Computed values

compound; method; remark; harmonic-oscillator adsorption free energy at 10 Pa, 200 °C [eV]; harmonic-oscillator adsorption free energy at 10 Pa, 300 °C [eV]; harmonic-oscillator adsorption free energy at 10 Pa, 400 °C [eV]
surface-bound AlF2I on aluminum-terminated Ni2Al3(10-11); rev-vdW-DF2; this method missed its lab check on binding energies; -1.38; -1.11; -0.85
surface-bound CH3F on aluminum-terminated NiAl(100); optB88-vdW//rev-vdW-DF2; the same calculation in rev-vdW-DF2 missed its lab check on binding energies; 0.62; 0.83; 1.03